Computed values

MgO (magnesium oxide) (Fm3̄m), sheared along [1̄1̄2] on (111), cell otherwise free to relax
functional: r2SCAN
remark: past the first instability in r2SCAN
d_min(Mg–O) at peak stress (neighbor pairs of the unstrained lattice): 2.01 angstrom
d_max(Mg–O) at peak stress over pairs that are neighbors at zero strain: 2.49 angstrom